Relaxed structures from a DFT study of the aqueous cleavage of the Sn-O bond of Sn(OH)3-OSn(OH)3 (a cluster model of SnO2) by water; 3 further explicit waters, hydrolysis

They can include metastable forms and fragments. Learned potentials proposed many of the starting structures.

The products' complex (14 H, 11 O and 2 Sn atoms, singlet), relaxed in B3LYP-D4 in a continuum of water:
27
pbc="F F F"
O 1.486 0.459 1.176
Sn 2.172 0.104 -0.74
O 0.423 1.354 -1.348
O 2.385 -0.314 -2.712
O 0.732 -1.579 -0.752
Sn -2.443 -0.313 0.873
O -3.691 0.351 2.273
O -1.066 -1.766 1.135
O -0.886 0.893 1.819
O -3.925 -1.456 0.108
O -2.035 0.791 -0.763
O 3.538 -1.279 -0.147
O 3.297 1.797 -0.812
H 1.885 -0.164 1.805
H 0.525 2.286 -1.095
H 1.906 0.335 -3.249
H -3.238 0.926 2.911
H 0.052 -1.653 -0.005
H -1.026 1.853 1.764
H -3.615 -1.963 -0.659
H -1.474 -2.644 1.053
H 0.25 -1.688 -1.588
H 4.399 -0.855 -0.002
H -2.568 0.518 -1.528
H -0.528 1.091 -1.107
H 3.335 2.21 0.065
H 0.109 0.705 1.526

The reactants' complex (14 H, 11 O and 2 Sn atoms, singlet), relaxed in B3LYP-D4 in a continuum of water:
27
pbc="F F F"
O 3.704 0.57 0.715
Sn 1.691 0.7 0.486
O 1.115 -0.522 2.044
O 1.427 2.48 1.419
O -0.38 0.781 -0.074
Sn -1.976 -0.609 -0.328
O -1.118 -1.558 1.451
O -0.455 -1.82 -1.337
O -3.142 -2.248 -0.56
O -3.126 0.443 0.975
O -2.526 0.254 -2.08
O 2.006 2.109 -1.286
O 1.784 -0.73 -0.988
H 4.011 1.23 1.356
H 1.815 -1.141 2.306
H 1.113 2.332 2.326
H -1.048 -2.524 1.375
H 0.504 -1.429 -1.239
H 1.4 2.869 -1.324
H -3.713 1.041 0.487
H -0.629 -1.917 -2.288
H -0.751 1.626 0.233
H 1.928 1.664 -2.148
H -0.184 -1.201 1.731
H -1.982 1.037 -2.26
H 2.534 -1.331 -0.858
H -4.001 -2.104 -0.134
